{"compound": "cristobalite-like germanium diselenide", "space_group": "No. 122", "system": "substitutional F on the Se site, atoms exchanged with reservoirs of the pure elements", "method": "HSE06", "remark": "not checked against measurements", "energy of formation for net charge -3 with the electron chemical potential at the VBM [eV]": 4.31}
{"compound": "Ni(EtCp)2 adsorbed on Al/Ni-terminated NiAl(110) precovered with 21.9 Ni per nm²", "system": "cell cross-section 1.64 nm^2", "method": "RPBE//rev-vdW-DF2", "remark": "the same calculation in rev-vdW-DF2 missed its lab check on clean surfaces; the program warned about an electronic state; it binds differently on the clean surface", "shift in adsorption energy vs. the clean surface (positive if weaker) [eV]": -0.74}
{"compound": "short-circuited RuO2(100)/Hf0.5Zr0.5O2(001)/RuO2(100) capacitor with a polar Pca2_1 film and O-terminated electrodes", "system": "8 cation planes thick, ordered alloy, rutile RuO2 strained to fit the film, abrupt single-domain model, polarization counted from cubic fluorite, with 1/2 O removed and 1/2 F added for each outermost cation at its top interface, polarized away from the top interface", "method": "r2SCAN+rVV10", "remark": "not checked against measurements; sensitive to spin", "out-of-plane electric field in the film (negative when opposite to the polarization) [MV/cm]": -6.6}
{"compound": "Si0.5Ge0.5(100)-(2×1), with one H on each dimer atom", "system": "etch step (*Ge)(*Si)GeH2 + H(g) → (*Si)GeH3 + *Ge• (H• breaking the Ge-Ge back bond; once the site has reacted with 1 H2), at a site with one Ge that starts bonded to H at 1.53, H at 1.54, Si at 2.39 and Ge at 2.43 Å, whose 2.43 Å bond breaks, 1.22 nm² cell", "method": "r2SCAN+rVV10", "remark": "one random arrangement of the alloy", "change Δp in the outward component of the cell's electric dipole moment from the starting surface to the final state with products adsorbed [e Å]": -0.03}
{"compound": "pre-reactive complex of the abstraction Zn(C2H5)2 + NH2 → Zn(C2H4)(C2H5) + NH3 in the gas phase", "system": "doublet state", "method": "r2SCAN-D4//ωB97X-D3(BJ)", "remark": "not checked against measurements", "H − H(separated reactants) at 298 K [kJ/mol]": -105.5}
{"compound": "α-cristobalite SiO2(101) with 4.9 single silanols per nm²", "system": "band of the Si-O stretch of OH bonded to Si (mixed with the motion of the slab's own bonds; one mode per cell) at the reacting site after the step O-Hf(OMe)3* + H2S → O-Hf(OMe)2(SH)* + MeOH (earlier: Hf(OMe)4 monomer binds at O-H and loses OMe as MeOH), 1.6 nm² cell", "method": "PBEsol", "remark": "not checked against measurements; the product may have lower forms; rough, from few k-points", "IR intensity per cell summed over both in-plane directions [km/mol]": 22}
{"compound": "Te-site-doped CdTe (F-43m) with 2.3×10²⁰ N atoms per cm³ (1.56% of that sublattice)", "system": "ordered neutral dopants, r2SCAN+rVV10 lattice parameters of the pristine host, spin-orbit coupling neglected", "method": "LAK on r2SCAN geometries", "remark": "not checked against measurements", "energy shift of the top of the valence band on doping, with the cores of the host atoms lined up [eV]": 0.003, "retained spectral weight at the valence band maximum (VBM) [%]": 97, "fraction of the valence band edge state on nitrogen [%]": 1.4, "change in CBM energy due to doping, with the host atom cores as reference [eV]": -0.133, "unfolded weight at the conduction band edge E_c [%]": 88, "N character at the bottom of the conduction band [%]": 2.0}
{"compound": "(10-10)-oriented β-Si3N4 with 4.5 NH2 and 4.5 NH surface species per nm²", "system": "band of the Si-N stretch of NH2 bonded to Hf and Si (mixed with the rock of NH2 bonded to Hf and Si; one mode per cell) at the reacting site after the step N-H* + HfCl4 → N-HfCl3* + HCl, supercell cross-section 1.3 nm²", "method": "PBEsol", "remark": "such values missed their lab check in r2SCAN+rVV10; the product may have lower forms", "harmonic frequency [cm⁻¹]": 709}
{"compound": "H elimination from adsorbed cyclo[C(CHCH2)CHCHCHCH] to adsorbed cyclo[C(CHCH)CHCHCHCH] plus adsorbed H on the Al-terminated Ni2Al3(10-11) surface", "method": "RPBE//rev-vdW-DF2", "remark": "not checked against measurements", "ΔE_rxn (species adsorbed separately) [eV]": 0.44}
{"compound": "an N vacancy with added 2 F near the interface of Si3N4 on the polar faces of GaN", "system": "1.4 Å into the GaN from interface 1, the Ga face, (0001), of GaN against Si3N4", "method": "TASK", "remark": "one site in one model; one charge is only metastable; the defect moves or rebonds away from this site; the same calculation in HSE06 missed its lab check", "E(+1/0) − E_V, with E_V of GaN [eV]": 3.15}
{"compound": "initially bare Cu(111), then modified (added H: 13.7 per nm²)", "system": "recoil ejection of CuH from the surface, kick along the outward normal to the group CuH as a whole with ligands that it shared with its neighbours, which has 9 Cu-Cu, 2 Cu-H and 2 H-Cu bonds to the surface and whose Cu lies 0.79 Å below the highest atom, 0.66 nm² cell at 0 K", "method": "r2SCAN molecular dynamics", "remark": "not checked against measurements", "estimated residual outward kinetic energy of Cu after escape, for a recoil energy of 5.716 eV [eV]": 0.22, "estimated residual outward kinetic energy of Cu after escape, for a recoil energy of 7.608 eV [eV]": 2.18}
{"compound": "the gas-phase ligand exchange NbH3Cp2 + AlH3 → NbH4Cp + AlH2Cp", "method": "PBE0-D3(BJ)//ωB97X-D3(BJ)", "remark": "not checked against measurements", "ΔH_rxn at 298 K [kJ/mol]": 222.9}